Calculated properties

YRh2Ga3 (Cmcm)
functional: r2SCAN
number of 4p electrons per gallium atom in filled states: 2.1
occupied Ga 4p band center relative to the Fermi level: -3.58 eV

Rh8Ir2Pt (C2/m)
functional: r2SCAN
number of 4d electrons per rhodium atom in filled states: 8.1
occupied Rh 4d band center relative to the Fermi level: -3.16 eV
number of 5d electrons per iridium atom in filled states: 7.8
occupied Ir 5d band center relative to the Fermi level: -3.83 eV
number of 5d electrons per platinum atom in filled states: 8.8
occupied Pt 5d band center relative to the Fermi level: -3.93 eV

Hf1 Pd14 Zn1 (P4/mmm)
functional: r2SCAN
number of 5d electrons per hafnium atom in filled states: 2.6
occupied Hf 5d band center relative to the Fermi level: -3.35 eV
number of 4d electrons per palladium atom in filled states: 9.3
occupied Pd 4d band center relative to the Fermi level: -2.60 eV
number of 3d electrons per zinc atom in filled states: 10
occupied Zn 3d band center relative to the Fermi level: -6.96 eV

Cu3 S16 Ti8 (C2/m)
functional: r2SCAN
number of 3d electrons per copper atom in filled states: 9.6
occupied Cu 3d band center relative to the Fermi level: -2.75 eV
number of 3d electrons per titanium atom in filled states: 2.7
occupied Ti 3d band center relative to the Fermi level: -3.57 eV
number of 3p electrons per sulfur atom in filled states: 4.6
occupied S 3p band center relative to the Fermi level: -3.99 eV

Al1 Li1 P2 Rb2 (Ibam)
functional: r2SCAN+rVV10
number of 4p electrons per rubidium atom in filled states: 6.0
Rb 4p-band center vs. VBM (occupied states): -11.94 eV
number of 3p electrons per aluminum atom in filled states: 1.9
number of 3p electrons per phosphorus atom in filled states: 4.5
P 3p-band center vs. VBM (occupied states): -1.58 eV

Ca4 In3 Pd1 (P4/mmm)
functional: r2SCAN
number of 4d electrons per palladium atom in filled states: 9.7
occupied Pd 4d band center relative to the Fermi level: -2.67 eV
number of 5s electrons per indium atom in filled states: 1.6
occupied In 5s band center relative to the Fermi level: -5.28 eV
number of 5p electrons per indium atom in filled states: 2.7
occupied In 5p band center relative to the Fermi level: -1.59 eV

Al6 Au3 Y2 (P-62m)
functional: r2SCAN
number of 4d electrons per yttrium atom in filled states: 2.0
occupied Y 4d band center relative to the Fermi level: -2.38 eV
number of 5d electrons per gold atom in filled states: 9.5
occupied Au 5d band center relative to the Fermi level: -5.80 eV
number of 3p electrons per aluminum atom in filled states: 2.3
occupied Al 3p band center relative to the Fermi level: -3.35 eV

ZrTe3O8 (Ia-3)
functional: r2SCAN
number of 2p electrons per oxygen atom in filled states: 5.0
O 2p-band center vs. VBM (occupied states): -2.28 eV

Sc3AgZn8 (P3m1)
functional: r2SCAN
number of 3d electrons per scandium atom in filled states: 2.2
occupied Sc 3d band center relative to the Fermi level: -1.69 eV
number of 4d electrons per silver atom in filled states: 9.8
occupied Ag 4d band center relative to the Fermi level: -5.18 eV
number of 3d electrons per zinc atom in filled states: 10
occupied Zn 3d band center relative to the Fermi level: -7.64 eV

Cl6 Ga1 Tl1 Zr1 (P-31c)
functional: r2SCAN+rVV10
number of 4d electrons per zirconium atom in filled states: 2.4
number of 3p electrons per chlorine atom in filled states: 5.4
Cl 3p-band center vs. VBM (occupied states): -2.60 eV

As2 Ba1 In2 (R-3m)
functional: r2SCAN+rVV10
number of 5p electrons per barium atom in filled states: 6.0
occupied Ba 5p band center relative to the Fermi level: -14.11 eV
number of 5s electrons per indium atom in filled states: 1.1
occupied In 5s band center relative to the Fermi level: -6.15 eV
number of 5p electrons per indium atom in filled states: 1.8
number of 4s electrons per arsenic atom in filled states: 1.6

Ba1 Ge1 Pt2 Si1 (P4/nmm)
functional: r2SCAN
number of 5p electrons per barium atom in filled states: 6.0
occupied Ba 5p band center relative to the Fermi level: -13.02 eV
number of 5d electrons per platinum atom in filled states: 9.0
occupied Pt 5d band center relative to the Fermi level: -3.67 eV
number of 4s electrons per germanium atom in filled states: 1.6
occupied Ge 4s band center relative to the Fermi level: -8.38 eV

I6 In1 K2 Pr1 (R3)
functional: r2SCAN+rVV10
number of 5p electrons per iodine atom in filled states: 5.4
I 5p-band center vs. VBM (occupied states): -1.89 eV

Hf$_{2}$AlN MAX phase
functional: r2SCAN
number of 5d electrons per hafnium atom in filled states: 2.8
occupied Hf 5d band center relative to the Fermi level: -2.97 eV
number of 3p electrons per aluminum atom in filled states: 2.2
occupied Al 3p band center relative to the Fermi level: -2.80 eV
number of 2p electrons per nitrogen atom in filled states: 4.0
occupied N 2p band center relative to the Fermi level: -5.77 eV

Au1 Ga4 Ni5 (P4/mmm)
functional: r2SCAN
number of 4p electrons per gallium atom in filled states: 2.4
occupied Ga 4p band center relative to the Fermi level: -4.74 eV

Ga1 Ge1 Sb1 (R-3m)
functional: r2SCAN+rVV10
number of 4s electrons per gallium atom in filled states: 1.1
occupied Ga 4s band center relative to the Fermi level: -6.97 eV
number of 4p electrons per gallium atom in filled states: 2.1
occupied Ga 4p band center relative to the Fermi level: -3.61 eV
number of 4s electrons per germanium atom in filled states: 1.4
occupied Ge 4s band center relative to the Fermi level: -9.35 eV

B1 Mn1 O4 Sr1 (Pnma)
functional: r2SCAN+U
number of 3d electrons per manganese atom in filled states: 4.9
Mn 3d-band center vs. VBM (occupied states): -3.59 eV
number of 2p electrons per boron atom in filled states: 1.0
B 2p-band center vs. VBM (occupied states): -5.31 eV
number of 2p electrons per oxygen atom in filled states: 5.1
O 2p-band center vs. VBM (occupied states): -3.51 eV

Au7 Ca2 Cu1 (P-4m2)
functional: r2SCAN
number of 3d electrons per copper atom in filled states: 9.8
occupied Cu 3d band center relative to the Fermi level: -2.38 eV
number of 5d electrons per gold atom in filled states: 9.8
occupied Au 5d band center relative to the Fermi level: -4.61 eV

Cu1 Fe2 Se4 (Fd-3m)
functional: r2SCAN
number of 3d electrons per copper atom in filled states: 9.6
occupied Cu 3d band center relative to the Fermi level: -2.72 eV
number of 3d electrons per iron atom in filled states: 6.4
occupied Fe 3d band center relative to the Fermi level: -3.56 eV
number of 4p electrons per selenium atom in filled states: 4.7
occupied Se 4p band center relative to the Fermi level: -3.54 eV

Ag1 Y1 Zn3 (Cmcm)
functional: r2SCAN
number of 4d electrons per yttrium atom in filled states: 2.5
occupied Y 4d band center relative to the Fermi level: -1.83 eV
number of 4d electrons per silver atom in filled states: 9.8
occupied Ag 4d band center relative to the Fermi level: -5.25 eV
number of 3d electrons per zinc atom in filled states: 10
occupied Zn 3d band center relative to the Fermi level: -7.39 eV

Al1 Ge3 Sr2 Zn4 (P-4m2)
functional: r2SCAN
number of 3d electrons per zinc atom in filled states: 10
occupied Zn 3d band center relative to the Fermi level: -7.78 eV
number of 3p electrons per aluminum atom in filled states: 2.7
occupied Al 3p band center relative to the Fermi level: -3.07 eV
number of 4s electrons per germanium atom in filled states: 1.7
occupied Ge 4s band center relative to the Fermi level: -8.76 eV

LuCuSb2 (P4/nmm)
functional: r2SCAN
number of 5s electrons per antimony atom in filled states: 1.6
occupied Sb 5s band center relative to the Fermi level: -9.80 eV
number of 5p electrons per antimony atom in filled states: 3.6
occupied Sb 5p band center relative to the Fermi level: -3.45 eV

As1 La1 Ni1 Rh1 Sb1 (P4/nmm)
functional: r2SCAN
number of 4d electrons per rhodium atom in filled states: 8.5
occupied Rh 4d band center relative to the Fermi level: -2.70 eV
number of 5s electrons per antimony atom in filled states: 1.5
occupied Sb 5s band center relative to the Fermi level: -10.34 eV
number of 5p electrons per antimony atom in filled states: 3.4
occupied Sb 5p band center relative to the Fermi level: -3.88 eV

Zr2AuSb3 (P-4m2)
functional: r2SCAN
number of 5p electrons per antimony atom in filled states: 3.6
occupied Sb 5p band center relative to the Fermi level: -2.78 eV

Pd1 Sb2 Th6 (P-62m)
functional: r2SCAN+rVV10
number of 5s electrons per antimony atom in filled states: 1.4
occupied Sb 5s band center relative to the Fermi level: -9.65 eV
number of 5p electrons per antimony atom in filled states: 3.3
occupied Sb 5p band center relative to the Fermi level: -3.07 eV

Ag4 Br2 Cl2 F1 (C2/m)
functional: r2SCAN+rVV10
number of 2p electrons per fluorine atom in filled states: 5.7
occupied F 2p band center relative to the Fermi level: -3.71 eV

F8 Li2 Pu1 (I4/mmm)
functional: r2SCAN+U
number of 6d electrons per plutonium atom in filled states: 1.2
Pu 6d-band center vs. VBM (occupied states): -3.38 eV
number of 5f electrons per plutonium atom in filled states: 4.4
Pu 5f-band center vs. VBM (occupied states): -1.79 eV
number of 2p electrons per fluorine atom in filled states: 5.4
F 2p-band center vs. VBM (occupied states): -1.91 eV

Cd2InBi5 (Cm)
functional: r2SCAN+rVV10
number of 4d electrons per cadmium atom in filled states: 10
occupied Cd 4d band center relative to the Fermi level: -9.24 eV
number of 5s electrons per indium atom in filled states: 1.6
occupied In 5s band center relative to the Fermi level: -4.53 eV
number of 5p electrons per indium atom in filled states: 1.8
number of 6s electrons per bismuth atom in filled states: 1.9

LiCuF2 (R-3m)
functional: r2SCAN
number of 3d electrons per copper atom in filled states: 9.6
Cu 3d-band center vs. VBM (occupied states): -1.48 eV
number of 2p electrons per fluorine atom in filled states: 5.8
F 2p-band center vs. VBM (occupied states): -5.16 eV

monoclinic CsHSO₄
functional: r2SCAN
number of 5p electrons per cesium atom in filled states: 6.0
Cs 5p-band center vs. VBM (occupied states): -5.48 eV
number of 1s electrons per hydrogen atom in filled states: 0.4
H 1s-band center vs. VBM (occupied states): -8.17 eV
number of 3p electrons per sulfur atom in filled states: 1.3
S 3p-band center vs. VBM (occupied states): -5.89 eV

Nb2 Sb1 Zr1 (Cmcm)
functional: r2SCAN
number of 4d electrons per zirconium atom in filled states: 3.3
occupied Zr 4d band center relative to the Fermi level: -2.11 eV
number of 4d electrons per niobium atom in filled states: 4.2
occupied Nb 4d band center relative to the Fermi level: -1.85 eV
number of 5s electrons per antimony atom in filled states: 1.4
occupied Sb 5s band center relative to the Fermi level: -10.56 eV

Fe1 O5 Pa1 Tl1 (P-1)
functional: r2SCAN+U
number of 6d electrons per protactinium atom in filled states: 1.6
Pa 6d-band center vs. VBM (occupied states): -3.88 eV
number of 5f electrons per protactinium atom in filled states: 1.5
Pa 5f-band center vs. VBM (occupied states): -2.46 eV
number of 2p electrons per oxygen atom in filled states: 4.8
O 2p-band center vs. VBM (occupied states): -2.80 eV